Computed values

HSE gives hydrogen interstitial near the heterointerface of an amorphous Al2O3 film on amorphous InGaZn4O7 (d = 3.9 Å from interface 2 into a-InGaZn4O7, bonding: 1 O (q = +1), 1 In + 1 Zn (q = -1)) (remark: one site in one model) a net spin moment (charge state 0) of 1 μB, an intrinsic atomic orbital (IAO) charge of the H atom (charge state 0) of -0.03 e and a largest Hirshfeld spin of one atom, on H (charge state 0) of 0.56 μB.
HSE predicts that Al-site In near the a-Al2O3/a-InGaZnO4 interface (1.4 Å deep in the a-Al2O3 layer measured from interface 1, bonded to 4 O) (remark: one site in one model) has a net spin moment (charge state 0) of 0.00 μB, a length of the In atom's shortest bond, to O (charge state 0) of 1.996 Å and an intrinsic atomic orbital (IAO) charge of the In atom (charge state 0) of 1.35 e.
HSE gives palladium adatom on free-standing monolayer hexagonal BN (remark: such sites, shapes and spins missed their lab check) a net spin moment (charge +1) of 1 μB, a distance from the Pd atom to its nearest neighbour, B (charge +1) of 2.28 Å, a Bader charge of the Pd atom (charge +1) of 0.57 e, a net spin moment (charge 0) of 0.0 μB, a distance from the Pd atom to its nearest neighbour, N (charge 0) of 2.15 Å and a Bader charge of the Pd atom (charge 0) of 0.04 e.
HSE gives interstitial H near the SiO2/Si0.5Ge0.5(001) interface, with the Si0.5Ge0.5 strained to Si (site in a-SiO2 at 0.4 Å from interface no. 1, coordinated by 1 Si in the +1 state and by 1 Si in the -1 state) (remark: one site in one model) a net spin moment (charge state +1) of 0.00 μB, a length of the H atom's shortest bond, to Si (charge state +1) of 1.465 Å and an intrinsic atomic orbital (IAO) charge of the H atom (charge state +1) of -0.11 e.
r2SCAN+rVV10 gives one H2 molecule on free-standing monolayer 1H-WSe2 with two Se vacancies, one in each face and as close as they can be (dissociated and chemisorbed) (remark: one such state, which may not be the lowest) a net spin moment of 0.00 μB.
HSE predicts that H on Se's site in free-standing monolayer 1T-PtSe2 (remark: the spin is unsure; may be a broken-symmetry spin state; such sites, shapes and spins missed their lab check) has a net spin moment (charge -1) of 0.0 μB.
HSE predicts that an O vacancy with 2 Al in place of Zr and Hf beside it near the interface of orthorhombic Hf0.5Zr0.5O2(100) on amorphous SiO2 (in o-Hf0.5Zr0.5O2, 0.7 Å away from interface 1) (remark: one site in one model) has a net spin moment (charge state -1) of 1 μB and a largest Hirshfeld spin of one atom, on Al (charge state -1) of 0.41 μB.
HSE predicts that interstitial oxygen near the interface of SiO2 on Si3N4 (site in a-SiO2 at 1.9 Å from interface no. 1, coordinated by 2 Si in the +2 state and by 2 Si in the -2 state) (remark: one site in one model; the defect moves or rebonds away from this site) has a net spin moment (charge state 0) of 0.00 μB, a length of the O atom's shortest bond, to Si (charge state 0) of 1.631 Å and an intrinsic atomic orbital (IAO) charge of the O atom (charge state 0) of -0.92 e.
HSE predicts that a single Au atom adsorbed on a suspended 2H-MoS2 monolayer (remark: such sites, shapes and spins missed their lab check) has a net spin moment (charge +1) of 0.0 μB, a distance from the Au atom to its nearest neighbour, S (charge +1) of 2.25 Å, a height of the Au atom above the sheet's outer atomic plane (charge +1) of 2.19 Å, a Bader charge of the Au atom (charge +1) of 0.36 e, a net spin moment (charge 0) of 1 μB and a distance from the Au atom to its nearest neighbour, S (charge 0) of 2.38 Å.
HSE predicts that hydrogen interstitial near the heterointerface of an amorphous SiO2 film on amorphous InGaZnO4 (d = 5.7 Å from interface 1 into a-SiO2, bonding: 1 O (q = +1), 1 Si (q = -1)) (remark: one site in one model) has a net spin moment (charge state 0) of 1 μB, an intrinsic atomic orbital (IAO) charge of the H atom (charge state 0) of 0.01 e and a largest Hirshfeld spin of one atom, on H (charge state 0) of 0.88 μB.
r2SCAN+rVV10 gives one Se atom on free-standing monolayer h-BN with a divacancy (in its as-landed position) (remark: bonds of the sheet break open) a net spin moment of 0.00 μB.
HSE gives interstitial H near the interface of SiO2 on Si(001) (model 2) (7.3 Å into the Si from interface 1, bonded to 2 Si at charge +1, bonded to 1 Si at charge -1) (remark: one site in one model) a net spin moment (charge state +1) of 0.00 μB, a length of the H atom's shortest bond, to Si (charge state +1) of 1.594 Å and an intrinsic atomic orbital (IAO) charge of the H atom (charge state +1) of -0.13 e.
HSE gives a vacant O site near the interface of (001)-oriented monoclinic ZrO2 on amorphous SiO2 (4.9 Å deep in the a-SiO2 layer measured from interface 1, bonded to 2 Si) (remark: one site in one model) a net spin moment (charge state +2) of 0.00 μB and a shortest distance across the vacancy, Si-Si (charge state +2) of 4.37 Å.
HSE gives a Si vacancy near the interface of SiO2 on the polar faces of 4H-SiC (5.8 Å into the 4H-SiC from interface 1, the Si face, (0001), of 4H-SiC against SiO2, at a site bonded to 4 C) (remark: one site in one model) a net spin moment (charge state -3) of 1 μB, a shortest distance across the vacancy, C-C (charge state -3) of 3.12 Å and a largest Hirshfeld spin of one atom, on C (charge state -3) of 0.54 μB.
HSE predicts that near-interface Al_In plus H in an a-Al2O3/a-In3GaZn2O8 stack (z = 0.1 Å into amorphous Al2O3, with z = 0 at interface 1) (remark: one site in one model; its depth differs with its charge) has a net spin moment (charge state +2) of 1 μB and a largest Hirshfeld spin of one atom, on O (charge state +2) of 0.66 μB.
HSE predicts that free-standing single layer of 1T-PtS2 with one adsorbed titanium atom (remark: the same atoms are lower as another defect; the spin is unsure; such sites, shapes and spins missed their lab check) has a net spin moment (charge +1) of 1 μB.